ωB97X-D3(BJ) (ωB97X-V for some structures) predicts that the product complex of the gas-phase abstraction Ru(chd)(CO)3 + O → Ru(cyclo[CH2CHCHCHCHCH])(CO)3 + OH (triplet; chd: 1,3-cyclohexadiene) has an entropy relative to the separated reactants at 298 K and 1 bar of -93.1 J/(mol K).
ωB97X-D3(BJ) predicts that the reactant complex of the gas-phase abstraction Ir(EtCp)(CO)2 + Cl → Ir(cyclo[C(CHCH3)CHCHCHCH])(CO)2 + HCl (spin-1/2 state) has an entropy relative to the separated reactants at 298 K and 1 bar of -121.9 J/(mol K), a length of the additional Ir-Cl bond between the two reactants of 2.66 Å, a MBO(Ir–Cl) for the additional bond between reactants 1 and 2 of 0.57, a net Hirshfeld charge on the first reactant moiety of 0.40 e and a net unpaired spin population on the atoms from the first reactant of 0.70.
ωB97X-D3(BJ) gives the reactant complex of the gas-phase ligand exchange Ni(tmeda)Cl2 + AlI3 → Ni(tmeda)ClI + AlClI2 (triplet; tmeda: tetramethylethylenediamine) an entropy relative to the separated reactants at 298 K and 1 bar of -184.3 J/(mol K), a net Hirshfeld charge on the first reactant moiety of 0.37 e and a net unpaired spin population on the atoms from the first reactant of 2.00.
ωB97X-D3(BJ) predicts that the post-reaction complex for the gas-phase ligand metathesis W(CH$_3$)$_3$Cl$_3$ + Al(CH$_3$)$_3$ → W(CH$_3$)$_4$Cl$_2$ + Al(CH$_3$)$_2$Cl (total electron spin 0) has an entropy relative to the separated reactants at 298 K and 1 bar of -208.8 J/(mol K), a length of the additional Cl-Al bond between the two reactants of 2.27 Å, a MBO(Cl–Al) for the additional bond between reactants 1 and 2 of 0.66 and a net Hirshfeld charge on the first reactant moiety of 0.09 e.
ωB97X-D3(BJ) gives an intermediate of the gas-phase ligand exchange Nb(N(CH3)2)5 + BH3 → NbH(N(CH3)2)4 + BH2N(CH3)2 (singlet, with both the old and the new bonds) an entropy relative to the separated reactants at 298 K and 1 bar of -162.7 J/(mol K), a length of the additional Nb-B bond between the two reactants of 2.63 Å, a MBO(Nb–B) for the additional bond between reactants 1 and 2 of 0.21 and a net Hirshfeld charge on the first reactant moiety of 0.29 e.
ωB97X-D3(BJ) gives the complex of Al(CH$_3$)$_2$Cl with atomic oxygen that precedes the gas-phase abstraction yielding Al(CH$_2$)(CH$_3$)Cl and OH (triplet state) an entropy relative to the separated reactants at 298 K and 1 bar of -104.0 J/(mol K), a length of the additional Al-O bond between the two reactants of 1.75 Å, a MBO(Al–O) for the additional bond between reactants 1 and 2 of 1.10, a net Hirshfeld charge on the first reactant moiety of 0.28 e and a net unpaired spin population on the atoms from the first reactant of 1.02.
ωB97X-D3(BJ) predicts that the encounter complex of VCl$_4$ and CH$_3$CH(CH$_3$)OH in the gas-phase protolysis yielding V(CH$_3$CH(CH$_3$)O)Cl$_3$ and HCl (spin-1/2 state) has an entropy relative to the separated reactants at 298 K and 1 bar of -163.2 J/(mol K), a net Hirshfeld charge on the first reactant moiety of -0.24 e and a net unpaired spin population on the atoms from the first reactant of 0.99.
ωB97X-D3(BJ) gives the reactant complex of the gas-phase oxidative addition Cu(acac) + Si2H6 → Cu(SiH3)2(acac) (singlet; acac: acetylacetonate) an entropy relative to the separated reactants at 298 K and 1 bar of -144.9 J/(mol K), a length of the additional Cu-H bond between the two reactants of 1.61 Å, a MBO(Cu–H) for the additional bond between reactants 1 and 2 of 0.39 and a net Hirshfeld charge on the first reactant moiety of 0.02 e.